Calculated properties

formula & symmetry & system & functional & remark & result \\
\hline
TlCo3S3 & P63/m & no spin & r2SCAN meta-GGA & - & ΔE_f -0.22 eV per atom \\
K₂AsP₂ & Fddd, orthorhombic & - & optB86b-vdW & - & average volume per atom 28.9 Å³ per atom \\
holmium iron silicide (HoFeSi₃) & Cmmm, orthorhombic & - & r2SCAN meta-GGA & - & average volume per atom 16.5 Å³ per atom \\
Zn₂GeS₄ & I4̄, tetragonal & - & HSE06 hybrid DFT & - & theoretical smallest direct gap 3.11 eV; bandgap calculated with spin–orbit coupling (SOC) 3.08 eV \\
CeCo₃Cu₂ intermetallic & P6/mmm, hexagonal & (213̄0) surface plane & RPBE & - & surface energy σ 1.39 J m-2 \\
Cd3ZnSe4 & P-43m & - & r²SCAN+rVV10 & - & hydrogenic donor binding energy 14.7 meV; a_B* of a hydrogen-like donor 49.6 Å; static dielectric constant for point-charge screening 9.8 \\
Ti16C5N3 & Cm & (201) surface & the study of adsorption in HSE06 (starting from r²SCAN's structures) & on one of two sides that nearly tie & HSE06-calculated hydrogen adsorption energy ΔE_H -1.49 eV; HSE06-calculated nitrogen adsorption energy ΔE_N -4.20 eV; HSE06 adsorption energy difference ΔE_H* − ΔE_N* 2.72 eV \\
PbBi8Ge7Se20 & P3m1 & - & HSE06 hybrid DFT & - & theoretical VBM–CBM gap 0.87 eV \\
V2P3O10 & P21/m & - & r²SCAN+rVV10 & - & net magnetization 0.00 μB per atom \\
cadmium tin telluride (CdSn₂Te) & I4̄2d, tetragonal & - & r²SCAN+rVV10 & - & net magnetization 0.00 μB per atom \\
MgHg2Se2S & Cmc21 & neutral S vacancy & HSE06 hybrid DFT & - & vacancy-induced change in total magnetic moment 0.00 μB \\
magnesium cadmium selenide (Mg₃CdSe₄) & P4̄3m, cubic & - & an optimally tuned hybrid (PBE-based, with a spin-orbit correction) & - & theoretical band gap indirectness (E_dir − E_g) from the optimally tuned hybrid 0.00 eV \\